First-principles data

With r2SCAN molecular dynamics, we obtain for the recoil ejection of O(CH3) from the surface of α-cristobalite SiO2(101) with 4.9 OCH3 per nm² (kick along the outward normal to the group O(CH3) as a whole, which has 1 O-Si bond to the surface and whose O lies 1.83 Å below the highest atom, 1.63 nm² cell at 0 K) (remark: not checked against measurements) a kinetic energy left in the outward centre-of-mass motion of O(CH3) once free of the surface, estimated for a recoil of 7.224 eV of 0.09 eV and a kinetic energy left in the outward centre-of-mass motion of O(CH3) once free of the surface, estimated for a recoil of 7.881 eV of 1.11 eV.